Calculated properties

r2SCAN+rVV10 on rescaled rev-vdW-DF2 geometries run on layer of atomic F on the Si-terminated C54-TiSi2(111) surface, axes a < b < c, 10.3 F atoms/nm² (remark: the same calculation in rev-vdW-DF2 missed its lab check on pure metals; the clean surface is partly reconstructed; the layer reconstructs the surface, and other reconstructions may be lower) finished: mean adsorption energy per F atom (F taken from gaseous HF minus ½ H2, negative if exothermic) = -1.46 eV
r2SCAN+rVV10 on rescaled rev-vdW-DF2 geometries run on layer of atomic F on the Pt(111) surface, 10.6 × 10¹⁴ F atoms/cm² (remark: the same calculation in rev-vdW-DF2 missed its lab check on pure metals) finished: mean adsorption energy per F atom (F taken from gaseous HF minus ½ H2, negative if exothermic) = 0.77 eV
r2SCAN+rVV10 on rescaled rev-vdW-DF2 geometries run on layer of atomic F on the Mo(110) surface, 5.3 × 10¹⁴ F atoms/cm² (remark: the same calculation in rev-vdW-DF2 missed its lab check on pure metals) finished: mean adsorption energy per F atom (F taken from gaseous HF minus ½ H2, negative if exothermic) = -1.60 eV
BEEF-vdW on rescaled rev-vdW-DF2 geometries run on layer of atomic F on the Ir(111) surface, 10.3 × 10¹⁴ F atoms/cm² (remark: the same calculation in rev-vdW-DF2 missed its lab check on pure metals) finished: mean adsorption energy per F atom (F taken from gaseous HF minus ½ H2, negative if exothermic) = 0.35 eV
rev-vdW-DF2 run on layer of atomic F on the Si-terminated IrSi(011) surface, axes b < a < c, 10.2 F atoms/nm² (remark: this method missed its lab check on pure metals; metastable, as a structure with another adatom moved lies lower) finished: mean adsorption energy per F atom (F taken from gaseous HF minus ½ H2, negative if exothermic) = -0.91 eV
RPBE on rescaled rev-vdW-DF2 geometries run on layer of atomic F on the Ru(0001) surface, 10.5 × 10¹⁴ F atoms/cm² (remark: the same calculation in rev-vdW-DF2 missed its lab check on pure metals) finished: mean adsorption energy per F atom (F taken from gaseous HF minus ½ H2, negative if exothermic) = 0.04 eV
r2SCAN+rVV10 on rescaled rev-vdW-DF2 geometries run on layer of atomic F on the Rh(111) surface, 10.6 × 10¹⁴ F atoms/cm² (remark: the same calculation in rev-vdW-DF2 missed its lab check on pure metals; the slab may have a lower magnetic state) finished: mean adsorption energy per F atom (F taken from gaseous HF minus ½ H2, negative if exothermic) = 0.16 eV